Within DFT-r2SCAN, BaCaRu2O6 (Pmn21) (at 7.5 GPa) is found to have a density of states within about 0.4 eV of the Fermi energy of 0.786 states/eV per atom.